Calculated properties

GaS (gallium(II) sulfide) [R-3m, no. 166] by a photovoltaic cell's simulation (drift-diffusion, with HSE06's gap and AMSET on r2SCAN's bands) -> laser power converter efficiency at a wavelength of 450 nm 44.2 %, FF under 450 nm laser irradiation 73 %, short-circuit current per unit incident power under 450 nm laser illumination 335 mA/W, open-circuit voltage under 450 nm laser illumination 1.81 V